First-principles data

C (space group Fd-3m), interstitial Mg, charge -2, no free-carrier scattering / PBEsol (partly with r2SCAN force constants) + T-matrix and Boltzmann transport (remark: the same calculation in r2SCAN missed its lab check on dopants that give free carriers; rough, as it's largely extrapolated to long waves; from a small supercell, whose images affect the defect strongly) / lattice thermal conductivity κ<sub>L</sub> (300 K, 1e21 defects/cm³): 154 W m⁻¹ K⁻¹
indium zinc oxide (amorphous, 1 In per 2 Zn), Zn atom (bonded to 4 O; 3.99 Å from the defect) at an O vacancy holding two H (charge +2; as one H on metal and a hydroxyl; the missing O was bonded to 2 In and 1 Zn; nearest metals Zn at 1.9 Å, In at 2.0 Å, In at 2.0 Å, In at 3.2 Å and Zn at 3.9 Å) / r²SCAN (remark: not checked against measurements; a learned potential made the glass; without the cell's charged background, about 0.2 eV higher per unit of positive charge; with the core hole its sign may differ) / initial-state Zn 1s core-level binding energy shift relative to the Zn average in the defect-free film: 0.52 eV / Zn 1s binding energy shift in the initial-state approximation, relative to the same atom without the defect: 0.39 eV
amorphous Ta<sub>2</sub>O<sub>5</sub> with 4.7 OH groups/nm², surface Ta atom (bonded to 5 O, and to N of the adsorbate; 3.7 Å below the adsorbate-free surface's top heavy atom) beside intact adsorbed pyridine, areal coverage of 0.79 per square nanometer / PBEsol ΔSCF on r2SCAN+rVV10 geometries (remark: its lab check passed, but had no case like this; one small patch, and a learned potential made the glass; the surface is metastable, as it has a lower form; its calibration, in a metal, may not carry over; less sure for a transition metal in a compound) / E<sub>B</sub>(Ta 4f7/2) (adsorbate-free surface E<sub>vac</sub> = 0, calibrated to one experimental line): 30.21 eV
Br/Si(100)-(2×1) (two Br per dimer, one on each atom), one impact of a neutral 25 eV Xe atom, perpendicular incidence, path 0.93 Å from Br lying 2.1 Å above the top and 0.70 Å from Si lying at the top itself, slab temperature 0 K / r2SCAN+rVV10 on r2SCAN geometries (remark: not checked against measurements; one trajectory, not a mean) / permanent energy change of the relaxed substrate and any sputtered or scattered species at rest, referenced to the unbombarded substrate and free projectile: 3.54 eV
Al4Sb3As (space group P-43m), interstitial Ta, an ordered alloy, in the growth that favours it most, with chemical potentials relative to the elements of -0.44 eV for Ta / r2SCAN+rVV10 with HSE06 band edges (remark: a lower state may be missing; the defect may not keep this charge in a larger cell; not checked against measurements) / formation energy at the VBM for charge state -2: 7.52 eV
amorphous InGaZnO<sub>4</sub> with 6.9 OH groups/nm², surface In atom (bonded to 5 O; 3.8 Å below the adsorbate-free surface's top heavy atom) beside the adsorbed product of the step O-H* + O-AlCl2* → (O)2AlCl* + HCl (earlier: AlCl3 monomer binds at O-H and loses Cl as HCl), areal coverage of 0.86 per square nanometer / HSE06 ΔSCF on r2SCAN+rVV10 geometries (remark: its lab check passed, but had no case like this; one small patch, and a learned potential made the glass; the surface is metastable, as it has a lower form; its calibration, in a metal, may not carry over; the product may have lower forms) / E<sub>B</sub>(In 3d5/2) (adsorbate-free surface E<sub>vac</sub> = 0, calibrated to one experimental line): 449.27 eV
cobalt disilicide (space group Fm-3m, #225), Os interstitial defect (Os<sub>i</sub>) / r²SCAN / partial charge on osmium from Bader analysis: -1.36 e / local magnetic moment on Os: 0 μB / relaxation volume: 9.9 Å³ / shortest Os-Si interatomic distance: 2.45 Å / shortest Os-Co interatomic distance: 2.64 Å
clean m-ZrO<sub>2</sub>(-111), C atom (in C12H10Co2O6; bonded to O and Co; one of 5 alike) of reacted dicobalt hexacarbonyl tert-butylacetylene (rearranged), areal coverage of 0.75 per square nanometer / HSE06 ΔSCF on r2SCAN+rVV10 geometries (remark: not checked against measurements; other products may be lower; less sure, as electrons probably drifted into a level that the hole pulls down) / core-level C 1s binding-energy shift (relative to C bonded to O and Co in gaseous CCTBA, a mean over 6 such atoms): -0.19 eV
Sn(NMe2)4 adsorbed on α-cristobalite SiO2(101) with 4.9 F per nm², coverage 0.61 per nm², intact / r2SCAN+rVV10 (remark: not checked against measurements) / energy of adsorption, negative when adsorption is favorable: -0.88 eV
aqueous-phase HF attack cleaving the W–N linkage of the WO<sub>2</sub>(OH)-NHWO<sub>2</sub>OH cluster representing an oxidized tungsten nitride surface, 3 additional explicit H₂O, etchant at 1 mol L⁻¹, path starting with binding of the new group at the metal center / PBE0-D3(BJ)/SMD//B3LYP-D4 (remark: this method missed its lab check; the change with temperature is unreliable; the metal has fewer neighbors than in many solids, so may react far more easily than its film; the metal may hold too few waters; ωB97M-V's barriers on metals are below measured ones; forms with a further bridge, which can be much lower, were left out) / log10 of the per-bond transition state theory rate in s⁻¹ at 80 °C in 1 M etchant: 10.8
polar orthorhombic (Pca21) HfO2 with Ba on 6.25% of the cation sites and Nb on 12.5% of the cation sites, stress-free, one quasi-random Hf26Nb4Ba2O64 cell, single domain, axis 1 the long one and 3 along the polarization as counted from fluorite / GGA-PBEsol (remark: not checked against measurements) / d33: -1.6 pm/V / d31: -5.3 pm/V / d32: -3.9 pm/V / d15: -4.8 pm/V / d24: 7.1 pm/V / effective piezoelectric coefficient d33,f of a clamped film along c: -4.41 pm/V
monoclinic hafnia (space group P2<sub>1</sub>/c, #14), H–O defect pair (H<sub>i</sub>–O<sub>i</sub>), total magnetization (μB): 1 for q = -2, 0 for q = -3, metastable minimum for q = -3 / DD-r2SCAN (remark: one charge is never the lowest (negative U); the pair isn't bound at some charges; such values missed their lab check) / vertical absorption energy for exciting an electron from the defect at charge -3 to the conduction band: 5.28 eV
H interstitial near where Al<sub>2</sub>SiO<sub>5</sub> meets the (0001) face of GaN, interface 2: N-polar GaN (000-1) vs. amorphous Al<sub>2</sub>SiO<sub>5</sub>, site 2.8 Å inside the Al<sub>2</sub>SiO<sub>5</sub>, bonded to 1 O when charged +1, to 1 Al when charged -1, Fermi level at the GaN valence-band top, with respect to H<sub>2</sub> molecules / HSE (remark: one site in one model; not checked against measurements) / ΔH<sub>f</sub> (q = 0): 2.36 eV / ΔH<sub>f</sub> (q = -1): 3.86 eV
CH<sub>3</sub>NCHC(CH<sub>2</sub>)O* → CH<sub>3</sub>NCH* + CH<sub>2</sub>CO* step on the Ni/Si-terminated NiSi(010) slab (bulk axes ordered b < a < c) / r2SCAN+rVV10//rev-vdW-DF2 (remark: not checked against measurements) / surface reaction energy ΔE, each adsorbate in its own cell: -0.10 eV
H interstitial near where Al<sub>2</sub>O<sub>3</sub> meets the (0001) face of Al<sub>0.25</sub>Ga<sub>0.75</sub>N, interface 2: amorphous Al<sub>2</sub>O<sub>3</sub> on the (000-1) N-terminated face of Al<sub>0.25</sub>Ga<sub>0.75</sub>N, site 4.6 Å into the Al<sub>2</sub>O<sub>3</sub>, bonded to 1 O at q = +1, to 1 Al at q = -1 / HSE (remark: one site in one model; one charge is only metastable; its depth differs with its charge; this method missed its lab check) / E(+1/0) − E<sub>V</sub>, with E<sub>V</sub> of Al<sub>0.25</sub>Ga<sub>0.75</sub>N: 4.93 eV / energy from the +1/0 defect transition level up to the Al<sub>0.25</sub>Ga<sub>0.75</sub>N CBM: -1.22 eV / Fermi level above the amorphous Al<sub>2</sub>O<sub>3</sub> VBM at which charge states +1 and 0 have equal formation energy: 5.59 eV / depth of the (+1/0) defect level below the conduction band edge of amorphous Al<sub>2</sub>O<sub>3</sub>: -0.15 eV
the gas-phase oxidative addition RuCl2(CO)2 + CH3OH → RuH(CH3O)Cl2(CO)2 / ωB97X-D3(BJ) / activation entropy at 298 K and 1 bar relative to the separated reactants on the singlet surface: -169.7 J/(mol K) / ZPE contribution to ΔH‡ relative to the separated reactants on the singlet surface: -6.5 kJ/mol
aqueous [WO<sub>2</sub>Cl(OH)(H<sub>2</sub>O)<sub>2</sub>] + e⁻ = [WOCl(OH)<sub>3</sub>(H<sub>2</sub>O)]⁻ / PBE0-D3(BJ)/SMD//B3LYP-D4 with 12 explicit outer waters (remark: the method's mean absolute error on like measurements is 0.19 V) / standard reduction potential on the SHE scale: -0.49 V
β-Ga<sub>2</sub>O<sub>3</sub> (010) surface without adsorbates, O atom (in ClMoO2; bonded to Mo) of reacted MoO2Cl2 (split into ClMoO2 (on Ga and O) and Cl (on Ga)), areal coverage of 0.73 per square nanometer / r2SCAN ΔSCF on r2SCAN+rVV10 geometries (remark: not checked against measurements; the surface is metastable, as it has a lower form; other products may be lower) / ΔBE_initial(O 1s) vs. O bonded to Mo in MoO<sub>2</sub>Cl<sub>2</sub>(g): -0.13 eV
H/Ge(100)-(2×1) at 1 ML coverage (one H on each dimerized Ge), band of the scissor of CH2 bonded to C and N (mixed with the antisymmetric deformation of CH3 bonded to N; one mode per cell) at the reacting site after the step Ge-H* + Hf(NEtMe)4 → Ge-NEtMe* + HfH(NEtMe)3, A<sub>cell</sub> = 1.3 nm² / GGA-PBEsol (remark: not checked against measurements; the product may have lower forms) / infrared intensity per cell for polarization perpendicular to the surface: 0.0 km/mol
trimolybdenum silicide (space group Pm-3n, #223), Mo vacancy migration, self-diffusion / PBEsol on r2SCAN geometries (remark: not checked against measurements; an upper bound; activation energies built on it missed their lab check) / migration energy for three-dimensional diffusion: 3.20 eV
cubic yttria (space group Ia-3, #206), Ca–H defect pair (Ca<sub>Y</sub>–H<sub>i</sub>), charge -1, spin 1/2, on the Y site with 6 O at a mean 2.28 Å, about C1 symmetry, nucleus: Y with 6 O at 2.24 to 2.33 Å and 1 H at 2.32 Å, 2.32 Å from the atom with the most spin / HSE (remark: this charge is never the stable one; the isotropic part lacks core polarization) / A<sub>iso</sub>(⁸⁹Y): 9.56 MHz / axial component b of the ⁸⁹Y hyperfine tensor (where A∥ = a + 2b): -0.36 MHz
pristine (111) facet of Ir, ordered monolayer of the phosphonic acid C11H25O3P (R-PO(OH)2 → RPO3H* + ½ H2, R = undecyl), 4.49 molecules/nm², 2 per cell / BEEF-vdW on rev-vdW-DF2 geometries (remark: this kind of calculation missed its lab check; such changes were mostly too negative) / work function difference (coated minus uncoated): -1.95 eV
bare a-Al<sub>2</sub>O<sub>3</sub>, C atom (in C2H5Zn; bonded to 2 H, C and Zn) of reacted ZnEt2 (split into C2H5Zn (on O) and C2H5 (on Al)), areal coverage of 0.90 per square nanometer / HSE06 ΔSCF on r2SCAN+rVV10 geometries (remark: its lab check passed, but had no case like this; one small patch, and a learned potential made the glass; other products may be lower) / E<sub>B</sub>(C 1s) (adsorbate-free surface E<sub>vac</sub> = 0, calibrated to one experimental line): 289.33 eV
hydroxylated anatase TiO<sub>2</sub>(001) slab with 4.7 terminally bound OH per nm² of surface, surface Ti atom (bonded to 5 O, and to F of the adsorbate; 1.6 Å below the adsorbate-free surface's top heavy atom) beside reacted HF (split into F (on Ti) and H (on O)), areal coverage of 0.78 per square nanometer / PBEsol ΔSCF on r2SCAN+rVV10 geometries (remark: its lab check passed, but had no case like this; the real surface's full reconstruction is left out; its calibration, in a metal, may not carry over; other products may be lower; less sure for a transition metal in a compound) / E<sub>B</sub>(Ti 2p3/2) (adsorbate-free surface E<sub>vac</sub> = 0, calibrated to one experimental line): 463.28 eV
Ge-Ge bond cleavage in Ge(GeH<sub>3</sub>)(OH)<sub>2</sub>-GeH<sub>3</sub> (a cluster model of germanium) by HF<sub>2</sub>⁻ in aqueous solution, no added explicit waters, c(etchant) = 1 mol dm⁻³, via an associative pathway / r2SCAN-D4/SMD//B3LYP-D4 (remark: this method missed its lab check; the change with temperature is unreliable; with so few waters the barrier may be far off; ωB97M-V's barriers for Ge and SiGe are far above those from measured etch rates) / log10 of the per-bond transition state theory rate in s⁻¹ at 80 °C in 1 M etchant: -2.0
indium zinc oxide (amorphous, 1 In per 1 Zn), O atom (bonded to 3 In and 1 Zn; to 4 In and 1 Zn without the defect; 2.73 Å from the defect) at an O vacancy (charge +2; the missing O was bonded to 4 In; nearest metals In at 2.2 Å, In at 2.3 Å, In at 2.4 Å, In at 2.8 Å and Zn at 3.2 Å) / HSE06 on r2SCAN geometries (remark: such values missed their lab check; a learned potential made the glass) / electric quadrupole coupling constant C_Q of the O-17 nucleus: -3.11 MHz
substitutional Ga on the Si site near the interface of SiO<sub>2</sub> on the polar faces of GaN, interface 2, GaN (000-1) (N face)/amorphous SiO<sub>2</sub>, d = 2.0 Å into the SiO<sub>2</sub>, site bonded to 1 N + 3 O atoms / HSE (remark: one site in one model; shallow levels aren't counted) / charge state with minimum formation energy at the GaN VBM: 1 e / q(E<sub>F</sub> = E<sub>CBM</sub>), GaN: -1 e
indium gallium oxide (amorphous, 1 In per 5 Ga), Ga atom (neighbours O at 1.90, 1.91 and 1.93 Å; H at 1.54 Å; nearest metal Ga at 2.86 Å; 1.54 Å from the defect) at interstitial H (charge -1; as H on metal; nearest metals Ga at 1.5 Å, Ga at 3.0 Å, Ga at 3.0 Å, Ga at 3.2 Å and Ga at 3.3 Å) / HSE06 on r2SCAN geometries (remark: such values missed their lab check; a learned potential made the glass; usually not the lowest form at this charge) / nuclear quadrupole coupling constant C_Q of ⁷¹Ga: 35.6 MHz / asymmetry η<sub>Q</sub> of the quadrupole coupling tensor: 0.86
hydrogen interstitial defect in a-In-Ga-O, In/Ga = 1/2, 180-atom model no. 4 / DD-PBE0 + transition-state theory with r2SCAN prefactors (remark: a learned potential made the glass; the activation energy is too high, to judge by measurements) / lg(D<sub>0</sub> / cm² s⁻¹), charge state +1, Arrhenius fit over 100–400 °C: -1.4
Aurivillius-phase strontium bismuth tantalate (space group Cmc2<sub>1</sub>, #36), Pd interstitial defect (Pd<sub>i</sub>) / r²SCAN (remark: the spin is unsure; a lower state may be missing) / number of unpaired electrons (q = +4): 0.0 / number of unpaired electrons (q = +3): 1 / number of unpaired electrons (q = +2): 0.0 / number of unpaired electrons (q = +1): 1 / number of unpaired electrons (q = 0): 0.0 / Pd site-projected magnetic moment inside the PAW augmentation sphere, defect charge +3: 0.28 μB
PF<sub>3</sub> on Al/Rh-terminated RhAl(110) in the presence of preadsorbed Al(CH<sub>3</sub>) (5.9 × 10¹⁴ cm⁻²), lateral cell area: 1.01 nm² / rev-vdW-DF2 (remark: the layer rearranges into a higher form than its reference, and a lower one may exist) / net charge of the adsorbed species by Bader analysis: -0.18 e / Δφ on adsorption: 0.09 eV / highest harmonic wavenumber of the adsorbate: 775 1/cm
2H-aluminum nitride, Hg atom occupying an Al lattice site (Hg<sub>Al</sub>), 0 charge state, S = 1/2, near-C3v symmetry / PBEsol on HSE06 geometries / total spin-up minus spin-down population of the Al atoms: 0.03 electrons / total spin-up minus spin-down population of the Hg atoms: 0.11 electrons / total spin-up minus spin-down population of the N atoms: 0.86 electrons